DFT results

PBEsol on r2SCAN+rVV10 geometries gives a shorted capacitor of polar (Pca21) Hf0.5Zr0.5O2 (001) between W(110) electrodes (8 cation planes thick, ordered alloy, bcc W strained to fit the film, single domain, polarization counted from cubic fluorite, with Ga in place of all the outermost cations and 1/2 O removed for each outermost cation at its top interface, polarized toward the top interface) (remark: the same calculation in HSE06 missed its lab check; an interface reacted) an electron barrier (interface that the polarization points away from) of 1.31 eV, an electron barrier (interface that the polarization points toward) of 1.63 eV, a hole barrier (interface that the polarization points away from) of 2.72 eV and a hole barrier (interface that the polarization points toward) of 2.40 eV. PBEsol on r2SCAN+rVV10 geometries gives a Pca2_1 Hf$_{0.5}$Zr$_{0.5}$O$_{2}$(001) ferroelectric capacitor with RuAl(110) top and bottom electrodes in short circuit (8 cation planes thick, ordered alloy, CsCl-type RuAl strained to fit the film, abrupt single-domain model, polarization counted from cubic fluorite, with 1/2 O removed and 1/2 N added for each outermost cation at its top interface, polarized toward the top interface) (remark: the same calculation in HSE06 missed its lab check) an electron barrier (interface that the polarization points away from) of 1.38 eV, an electron barrier (interface that the polarization points toward) of 1.42 eV, a hole barrier (interface that the polarization points away from) of 2.66 eV and a hole barrier (interface that the polarization points toward) of 2.62 eV.